First-principles data

Calculations on a neutral Ni-on-Pt antisite in PtNi5Al6 (P4/mmm) (48-atom cell) with HSE12s yield a DOS near E_F (about ±0.4 eV) of 0.275 states/eV per atom.